When Al$_7$As$_2$Sb$_5$ in R3m, No. 160 (-2% uniaxial strain along [11-20]) is calculated with DFT-HSE06, the mean strain normal to the load axis is 0.473 %.

We ran SOGGA on FeGa2 in Fddd and found that its volume per atom is 12.6 Å³/atom.

When ordered WS$_{0.5}$Te$_{0.5}$Se in Cm, No. 8 is calculated with DFT-r2SCAN, the hole eff. mass (directional harmonic avg.) is 0.899 m_0.

We ran DFT-PBEsol on Al$_2$O$_6$Sr$_3$ in I4/mmm, No. 139 (+0.8% biaxial strain in the (001) plane) and found that its volume per atom is 13.0 Å³/atom.

We ran DFT-HSE06 on NbCuNi6 in Cmmm and found that its calculated E$_g$ is 0.00 eV.

When ScInAl2N4 in Cm is calculated with PET-OMat-S (machine-learned potential), the formation enthalpy is -0.91 eV/atom.

We ran DFT (LDA) on Al$_2$C$_2$Ca in P$\bar{3}$m1, No. 164 and found that its hole eff. mass (directional harmonic avg.) is 0.486 m_0, its shear modulus (VRH average) is 118.5 GPa, its Hill-averaged Young's modulus is 276.9 GPa, its single-crystal elastic constant C11 is 322.7 GPa and its single-crystal elastic constant C12 is 70.04 GPa.

When SrAuCuGe2 in I-4m2 is calculated with DFT-HSE06, the B$_0$ is 77 GPa.

When CSY$_2$ in P6$_3$/mmc, No. 194 is calculated with DFT-HSE06, the calculated smallest valence-to-conduction band gap at the same k-point is 0.974 eV, the hole eff. mass (directional harmonic avg.) is 0.370 m_0, the shear modulus (VRH average) is 78.50 GPa, the Hill-averaged Young's modulus is 190.8 GPa, the single-crystal elastic constant C11 is 218.3 GPa and the single-crystal elastic constant C12 is 62.14 GPa.

We ran DFT-r2SCAN on LiNi$_2$ in P$\bar{3}$m1, No. 164 and found that its a-axis lattice constant is 2.470 Å, its c is 6.263 Å, its volumetric mass density is 6.240 g/cm3, its average nearest-neighbor distance ⟨d$_{NN}$⟩ is 2.450 Å and its mean nearest-neighbour (NN) distance of lithium for a coordination number of 12 is 2.521 Å.

When LiTaIrAl in F-43m is calculated with DFT-PBEsol, the B$_0$ is 191 GPa.

We ran PBEsol+DMFT on FeGe$_3$La in I4mm, No. 107 (-0.75% biaxial strain in the (001) plane) and found that its max. long-lived d moment (PM state) is 0.246 Bohr magnetons, its largest instantaneous d-shell moment m$_{inst}$ is 1.718 Bohr magnetons and its quasiparticle mass renormalization is 1.269.

We ran MGGAC on ordered Cs$_{0.5}$Rb$_{0.5}$CdP in P4mm, No. 99 and found that its hole eff. mass (directional harmonic avg.) is 0.593 m_0.

When Mn$_2$TaTi$_4$V$_3$ in Amm2, No. 38 (+1% uniaxial strain along [100]) is calculated with DFT-r2SCAN, the volume per atom is 14.6 Å³/atom.

When Y4AsTe3 in Cmmm is calculated with DFT-PBEsol (remark: without LO-TO splitting), the highest-frequency Γ mode without LO–TO splitting is 214 cm-1.

When AcK$_2$LaSe$_4$ in P2/m, No. 10 is calculated with DFT-PBEsol (remark: without LO-TO splitting), the highest-frequency Γ mode without LO–TO splitting is 159 cm-1.